rev-vdW-DF2 gives the band of the rock of SiH2 bonded to two Ge (one mode per cell) at the reacting site before the step Cl* + H* → HCl(g) (with both atoms from the first of two neighbouring top atoms that aren't dimerised (SiH-Cl and SiH-H); each site atom also has an outer H) on otherwise H-covered Ge(001)-2×1, with its top layer of Si (cell covering 2.6 square nanometres) a harmonic wavenumber of 358 cm-1.

ωB97X-D3(BJ) gives gaseous SOCl2⁺ (doublet, cation of: thionyl chloride) a harmonic wavenumber (mode 1 of 6 in ascending order) of 219 cm-1, a harmonic wavenumber (mode 2 of 6 in ascending order) of 319 cm-1, a harmonic wavenumber (mode 3 of 6 in ascending order) of 354 cm-1, a harmonic wavenumber (mode 4 of 6 in ascending order) of 526 cm-1, a harmonic wavenumber (mode 5 of 6 in ascending order) of 612 cm-1 and a harmonic wavenumber (mode 6 of 6 in ascending order) of 1262 cm-1.

PBEsol at r2SCAN's lattice gives an O–C defect pair (Oᵢ–Cᵢ) in 4H-SiC (P6₃mc) (4H polytype, charge 0, C1 symmetry, local vibrational mode: the 2nd highest of 6) a harmonic wavenumber of 1064 cm-1.

r2SCAN+rVV10 predicts that a gain peak (mostly the Si-H stretch of SiH bonded to two Cl and Ge) in the infrared difference spectrum (after less before, reacting groups only, field normal to the surface, 20 cm-1 line width) of the step SiH2Cl2(g) → SiHCl2* + H* (at neighbouring atoms of two dimers in one row (bare Ge and bare Ge)) on pristine Si(001)(2×1) (cell covering 2.4 square nanometres) (remark: the product may have lower forms) has a harmonic wavenumber of 2230 cm-1.

r2SCAN+rVV10 gives the band of the bend of NH bonded to three Al (the higher in wavenumber of 2 such; 2 modes per cell) at the reacting site before the step N-H* + SiMe3(NMe2) → N-SiMe3* + HNMe2 on AlN(10-10), with one NH2 on each top Al and one H on each top N (0.9 nm² cell) a harmonic wavenumber (intensity-weighted mean) of 982 cm-1 and a harmonic wavenumber with D in place of H of 756 cm-1.

PBEsol gives the band of the torsion of CH3 bonded to N (mixed with the skeletal bend at Si bonded to two C, N and O; skeletal bend at Si bonded to four O; 2 modes per cell) at the reacting site after the step O-H* + SiMe3(NMe2) → O-SiMe2(NMe2)* + CH4 on amorphous SiO₂ with 4.1 OH/nm² (cell covering 1.5 square nanometres) (remark: such values missed their lab check in r2SCAN+rVV10; one small patch, and a learned potential made the glass; the product may have lower forms; less sure, as it couples to atoms that were held) a harmonic wavenumber (intensity-weighted mean) of 256 cm-1.

HSE06 gives a H–H defect pair (Hᵢ–Hᵢ) in 2H-MoS₂ (P6₃/mmc) (2H polytype, at the measured lattice, charge 0, Ci symmetry, local vibrational mode: the highest of 4, mainly a stretch of H-H) a harmonic wavenumber of 4162 cm-1.

rev-vdW-DF2 predicts that the band of the symmetric P-H stretch of PH2 bonded to P (one mode per cell) at the reacting site after the step PH3(g) + H* → PH2* + H2(g) (at a surface P atom; with one H on each dimer) on H-covered In0.5Ga0.5P(001)-2×2 (cell covering 1.3 square nanometres) (remark: the product may have lower forms) has a harmonic wavenumber of 2279 cm-1.

r2SCAN+rVV10 gives a gain peak (mostly the bend of NH bonded to two Si) in the infrared difference spectrum (after less before, reacting groups only, field normal to the surface, 20 cm-1 line width) of the step N-H* + Hf(NEtMe)4 → N-Hf(NEtMe)3* + HNEtMe on (0001) face of beta-Si₃N₄ carrying 6.0 NH₂ sites and 6.0 NH sites per nm² (cell covering 1.5 square nanometres) (remark: such values missed their lab check in r2SCAN+rVV10; the product may have lower forms) a harmonic wavenumber of 1158 cm-1.

RPBE at r2SCAN's lattice predicts that a H–Fe defect pair (Hᵢ–Fe_Ga) in monoclinic Ga₂O₃ (charge +1, at a 6-fold site of Ga, Cs symmetry, local vibrational mode: the 2nd highest of 3, a bend or wag of H across its bond to O) has a harmonic wavenumber of 1367 cm-1.

r2SCAN gives N on O's site next to Sn on Hf's site in monoclinic HfO2 (P21/c) (charge +4, at a 3-fold site of O, C1 symmetry, local vibrational mode: the 2nd highest of 2, an asymmetric O-N-O stretch) (remark: its lab check passed, but had no case like this) a harmonic wavenumber of 909 cm-1, a harmonic wavenumber (¹⁵N in place of ¹⁴N at the defect's N) of 891 cm-1 and a harmonic wavenumber (¹⁸O in place of ¹⁶O at an O 1.38 Å from the defect's N) of 895 cm-1.

r2SCAN+rVV10 predicts that the band of the antisymmetric N-H stretch of weakly hydrogen-bonded NH2 bonded to Ga (the lower in wavenumber of 2 such; 3 modes per cell) on GaN(0001) covered by 3/4 ML NH₂ + 1/4 ML NH₃ at Ga atop sites (cell covering 1.0 square nanometres) (remark: the slab has an unscreened polarization field) has a harmonic wavenumber (intensity-weighted mean) of 3497 cm-1 and a harmonic wavenumber with D in place of H of 2569 cm-1.

PBEsol at r2SCAN's lattice predicts that a H–C defect pair (Hᵢ–C_Al) in α-Al₂O₃ (R-3c) (charge +2, C1 symmetry, local vibrational mode: the 2nd highest of 6) (remark: its lab check passed, but had no case like this; may depend on the cell's size and k-points) has a harmonic wavenumber of 1474 cm-1.

PBEsol at r2SCAN's lattice predicts that a N-for-O substitution in ordered Hf₀.₅Zr₀.₅O₂ (Pc) (polar orthorhombic phase, Hf and Zr in alternate (001) planes, charge +1, at a 3-fold site of O, C1 symmetry, local vibrational mode: the only one) (remark: its lab check passed, but had no case like this; may lie within the host's longitudinal optical band) has a harmonic wavenumber of 804 cm-1.

ωB97X-D3(BJ) gives gaseous ScOF (name: fluorooxoscandium) a harmonic wavenumber (mode 1 of 3 in ascending order) of 187 cm-1, a harmonic wavenumber (mode 2 of 3 in ascending order) of 622 cm-1 and a harmonic wavenumber (mode 3 of 3 in ascending order) of 1003 cm-1.

ωB97X-D3(BJ) gives gaseous Se(SH)⁺ (triplet, cation of: (sulfanyl)selenium) (remark: a ground state's spin is unsure) a harmonic wavenumber (mode 1 of 3 in ascending order) of 512 cm-1, a harmonic wavenumber (mode 2 of 3 in ascending order) of 783 cm-1 and a harmonic wavenumber (mode 3 of 3 in ascending order) of 2647 cm-1.

r2SCAN gives a H–F defect pair (Hᵢ–Fᵢ) in InGaZnO₄ (P2/m) (Ga and Zn ordered in rows, charge 0, C1 symmetry, local vibrational mode: the 4th highest of 6, mostly of atoms other than the defect's H and F) (remark: its lab check passed, but had no case like this) a harmonic wavenumber of 806 cm-1 and a harmonic wavenumber (¹⁸O in place of ¹⁶O at an O 2.31 Å from the defect's F) of 767 cm-1.

ωB97X-D3(BJ) predicts that gaseous BHCl⁻ (singlet, anion of: chlorohydridoboron) has a harmonic wavenumber (mode 1 of 3 in ascending order) of 508 cm-1, a harmonic wavenumber (mode 2 of 3 in ascending order) of 1009 cm-1 and a harmonic wavenumber (mode 3 of 3 in ascending order) of 2238 cm-1.

rev-vdW-DF2 predicts that the band of the Co-S stretch of S bonded to C and three Co (mixed with the motion of the slab's own bonds; one mode per cell) at the reacting site after the step EtSH → SEt* + H* (EtSH dissociates at a bond to H) on bare Co(0001) (0.8 nm² cell) (remark: such values missed their lab check in r2SCAN+rVV10; the product may have lower forms) has a harmonic wavenumber of 326 cm-1.

r2SCAN+rVV10 gives the band of the Si-O stretch of OH bonded to Si (mixed with the motion of the slab's own bonds; the higher in wavenumber of 2 such; 3 modes per cell) on amorphous Si₂N₂O at surface coverages of 1.7 nm⁻² for NH₂, 3.4 nm⁻² for OH and 3.4 nm⁻² for NH (cell covering 1.2 square nanometres) (remark: such values missed their lab check in r2SCAN+rVV10; one small patch, and a learned potential made the glass) a harmonic wavenumber (intensity-weighted mean) of 958 cm-1.

RPBE at r2SCAN's lattice gives a H–N defect pair (Hᵢ–N_As) in cubic GaAs (charge +1, C3v symmetry, local vibrational mode: the 2nd highest of 4, a bend or wag of H across its bond to N, 2-fold degenerate) a harmonic wavenumber (64-site cell, one k-point) of 867 cm-1.

PBEsol gives the band of the Al-Cl stretch of Cl bonded to Al (one mode per cell) at the reacting site after the step AlCl3 → AlCl2* + Cl* on bare ruthenium (0001) substrate (cell covering 1.0 square nanometres) (remark: such values missed their lab check in r2SCAN+rVV10; the product may have lower forms) a harmonic wavenumber of 540 cm-1.

PBEsol at r2SCAN's lattice predicts that B on Mg's site next to Na on Mg's site in MgO (Fm-3m) (charge 0, Cs symmetry, local vibrational mode: the 3rd highest of 4, mostly of atoms other than the defect's B and Na) (remark: its lab check passed, but had no case like this) has a harmonic wavenumber of 835 cm-1.

PBEsol at r2SCAN's lattice predicts that Si on Y's site in cubic Y2O3 (Ia-3) (charge +1, C2 symmetry, local vibrational mode: the 3rd highest of 4) (remark: its lab check passed, but had no case like this) has a harmonic wavenumber of 728 cm-1.

RPBE at r2SCAN's lattice predicts that a H–Sn defect pair (Hᵢ–Sn_Zn) in B4 ZnO (charge +1, Cs symmetry, local vibrational mode: the highest of 4, mainly a stretch of O-H) has a harmonic wavenumber of 3433 cm-1.

r2SCAN+rVV10 predicts that the band of the bend of SiH bonded to two Ge and Si (2 modes per cell) at the reacting site after the step Si2H6(g) → Si2H5* + H* (at the two atoms of one dimer (bare Si and bare Si)) on clean Si0.25Ge0.75(001)-2×1 (2.5 nm² cell) (remark: the product may have lower forms) has a harmonic wavenumber (intensity-weighted mean) of 610 cm-1 and a harmonic wavenumber with D in place of H of 458 cm-1.